Calculated properties

We ran r2SCAN on Zn5Al7 [Pmm2] and found that its wavelength at the reflectance minimum is 650 nm and its reflectivity at the dip is 78 %.
We ran r2SCAN on Ca6TaO8 [Fm-3m] and found that its wavelength at the reflectance minimum is 700 nm and its reflectivity at the dip is 1 %.
We ran r2SCAN on YPd2In2 [P4/nmm] and found that its wavelength at the reflectance minimum is 460 nm and its reflectivity at the dip is 41 %.
We ran r2SCAN on Sc5Pd4Cu [P4/mmm] and found that its wavelength at the reflectance minimum is 440 nm and its reflectivity at the dip is 21 %.
When Hf2Nb2C3 [C2/m] is calculated with r2SCAN, the wavelength at the reflectance minimum is 470 nm and the reflectivity at the dip is 41 %.
We ran r2SCAN on Ti2NbFe3 [P4/mmm] and found that its wavelength at the reflectance minimum is 460 nm and its reflectivity at the dip is 49 %.
We ran r2SCAN on Sc2HfTiP4 [P2/m] and found that its wavelength at the reflectance minimum is 600 nm and its reflectivity at the dip is 37 %.
When Y5GaSe5 [C2/m] is calculated with r2SCAN+rVV10, the wavelength at the reflectance minimum is 610 nm and the reflectivity at the dip is 23 %.
We ran r2SCAN on Mg3Pd4In [I4/mmm] and found that its wavelength at the reflectance minimum is 400 nm and its reflectivity at the dip is 35 %.
We ran r2SCAN on Sc3Ni2RuGa3 [P-62m] and found that its wavelength at the reflectance minimum is 580 nm and its reflectivity at the dip is 43 %.
We ran r2SCAN on Sc3CO2 [Immm] and found that its wavelength at the reflectance minimum is 650 nm and its reflectivity at the dip is 5 %.
We ran r2SCAN on Y3Ir2PtZn3 [P-62m] and found that its wavelength at the reflectance minimum is 440 nm and its reflectivity at the dip is 51 %.